Simulation summary

WS2–MoS2 alloy (5% MoS2) doped with Ta to 10^20.6 cm⁻³, grown at 1100 °C, anion share 0.7 and a hydrogen partial pressure of 10^−4 bar, with a post-growth anneal at 675 °C / HSE06 defect energies with mass action (remark: hydrogen from H2 or its compound with the anion, whichever gives it the lower chemical potential) / log₁₀(p/cm⁻³): 20.60 / supersaturation in energy terms: -0.112 eV
Si, doped with 10^20.12 cm⁻³ Ga, grown at 600 °C / r2SCAN / log₁₀(p/cm⁻³): 20.12 / supersaturation in energy terms: 0.270 eV